First-principles data

1. monoclinic HfO2, Al atom occupying a Hf lattice site paired with a Sc atom occupying a Hf lattice site (Al_Hf–Sc_Hf): DFT-HSE06 (remark: shallow levels aren't counted) minimum stable defect charge q -2 e